{"formula": "CsCrN2", "sg": "Fd-3m", "xc": "r²SCAN", "bulk modulus K [GPa]": 113}
{"formula": "Nb₂Se₅", "sg": "P2₁/m, monoclinic", "xc": "r2SCAN+rVV10", "atomic volume [Å³ per atom]": 23.1}
{"formula": "Sc₃Si₄Bi₃", "sg": "P2₁/c, monoclinic", "xc": "r2SCAN+rVV10", "density [g/cc]": 6.36, "energy above the convex hull of competing phases [meV/atom]": 68, "energy of cohesion [eV per atom]": 4.42, "DOS(EF) [per eV per atom]": 0.41}
{"formula": "Ag₂PtZrO₅", "sg": "C2/m, monoclinic", "xc": "the learned potential PET-MAD, at its own relaxed structure and not DFT's", "equilibrium volume predicted by a machine-learned interatomic potential [Å³ per atom]": 13.03, "MLIP formation energy (MLIP-relaxed structures) [eV per atom]": -1.413, "machine-learned force field energy above the hull of competing phases at MLFF-optimised geometries [meV/atom]": 111}
{"formula": "Ca₂CuZnGeAs", "sg": "P6̄m2, hexagonal", "xc": "r²SCAN", "G [GPa]": 47, "tensile modulus [GPa]": 114}
{"formula": "SrMn₂Ge", "sg": "Cmcm, orthorhombic", "xc": "r²SCAN", "atomic volume [Å³ per atom]": 23.0}
{"formula": "Cd2PF", "sg": "I41/amd", "case": "(101) surface", "xc": "r2SCAN+rVV10", "remark": "perhaps lowered by a distortion", "surface formation energy [J m-2]": 0.56}
{"formula": "(010) Ti₂TaC₃ surface", "sg": "Pnma, orthorhombic", "xc": "r²SCAN", "E_vac − EF [eV]": 3.86}
{"formula": "Tl₆Se₂S", "sg": "R3̄, rhombohedral", "xc": "HSE06+D3", "B (HSE06) [GPa]": 24, "HSE06 shear modulus G [GPa]": 12, "modulus of elasticity (HSE06) [GPa]": 31, "average speed of sound [km s⁻¹]": 1.3, "minimum single-crystal shear modulus G_min [GPa]": 4.1}
{"formula": "Li₂BaFeAlAs₃", "sg": "Pmmn, orthorhombic", "xc": "r²SCAN", "formation enthalpy [eV per atom]": -0.84}
{"formula": "emplectite (BiCuS₂)", "xc": "r2SCANh", "formation enthalpy [eV per atom]": -0.38, "experiment": "formation enthalpy -138.2 kJ/mol (298 K, EMF)"}
{"formula": "MgAlGeN₃", "sg": "P2₁, monoclinic", "xc": "r²SCAN", "density [g/cc]": 4.08, "energy of cohesion [eV per atom]": 4.95}
{"formula": "(111) half-Heusler LiMnAs surface", "xc": "r²SCAN", "remark": "may be polar", "surface formation energy [J m-2]": 0.68}
{"formula": "cinnabar-type HgTe", "xc": "r2SCAN+rVV10", "formation enthalpy [eV per atom]": -0.15, "experiment": "HgTe (cubic, F-43m): formation enthalpy -32.2 kJ/mol (298 K)"}
{"formula": "LaPtNbO6", "sg": "P312", "xc": "r²SCAN", "net magnetization [Bohr magnetons per atom]": 0.00}
{"formula": "Li₃Co₂Pt₇Ga₄", "sg": "P4/nmm, tetragonal", "xc": "PBEsol", "G [GPa]": 70, "tensile modulus [GPa]": 187}
{"formula": "LiFeMoO₄Cl", "sg": "P2₁/m, monoclinic", "xc": "HSE06", "modulus of elasticity (HSE06) [GPa]": 63, "HSE06 shear modulus G [GPa]": 24, "K0 [GPa]": 56}
{"formula": "WCuSi", "sg": "Cmcm, orthorhombic", "xc": "r²SCAN", "net magnetization [Bohr magnetons per atom]": 0.00}
{"formula": "MnSi2", "sg": "I4/mmm", "xc": "r²SCAN", "formation enthalpy [eV per atom]": -0.20}
{"formula": "NiIn₃O₆", "sg": "P1̄, triclinic", "xc": "r2SCAN+U", "density [g/cc]": 6.89, "energy above the convex hull of competing phases [meV/atom]": 78, "DOS(EF) [per eV per atom]": 0.06}
{"formula": "Y₂NiSiO₆", "sg": "P2₁, monoclinic", "xc": "r2SCAN+U", "density [g/cc]": 4.89, "energy above the convex hull of competing phases [meV/atom]": 72}
{"formula": "ZnZrN", "sg": "P3, trigonal", "xc": "r²SCAN", "formation enthalpy [eV per atom]": -1.21}
{"formula": "Cu₂Hf₂O₅", "sg": "Immm, orthorhombic", "xc": "r²SCAN", "net magnetization [Bohr magnetons per atom]": 0.00}
{"formula": "MoCo₃Ni₃", "sg": "P2₁/m, monoclinic", "xc": "r²SCAN", "density [g/cc]": 9.49, "energy above the convex hull of competing phases [meV/atom]": 61, "energy of cohesion [eV per atom]": 4.80, "DOS(EF) [per eV per atom]": 0.71}
{"formula": "CuSeS3", "sg": "P3m1", "xc": "r2SCAN+rVV10", "density [g/cc]": 4.01, "energy above the convex hull of competing phases [meV/atom]": 127, "energy of cohesion [eV per atom]": 3.21, "DOS(EF) [per eV per atom]": 0.47}
{"formula": "(221) Rh₂CoIn surface", "sg": "Fm3̄m, cubic", "xc": "r²SCAN", "surface formation energy [J m-2]": 1.86}
{"formula": "AlV2F9", "sg": "P-3m1", "xc": "r2SCAN+U", "density [g/cc]": 3.07, "energy above the convex hull of competing phases [meV/atom]": 24}
{"formula": "BaW₂O₇", "sg": "C2/c, monoclinic", "xc": "r²SCAN", "formation enthalpy [eV per atom]": -2.62}
{"formula": "CuMgAuO₂", "sg": "P2₁/c, monoclinic", "xc": "r²SCAN", "density [g/cc]": 9.46, "energy above the convex hull of competing phases [meV/atom]": 69, "energy of cohesion [eV per atom]": 4.37, "DOS(EF) [per eV per atom]": 0.11}
{"formula": "Ba₄CuInBi₄", "sg": "I222, orthorhombic", "xc": "r²SCAN", "formation enthalpy [eV per atom]": -0.87}
{"formula": "BaZnPtTe₃", "sg": "Pnma, orthorhombic", "xc": "r²SCAN", "calculated smallest direct band-gap energy Eg,dir [eV]": 1.11}
{"formula": "Ti₂WO₆", "sg": "P4̄2₁m, tetragonal", "xc": "r2SCAN+U", "formation enthalpy [eV per atom]": -2.85}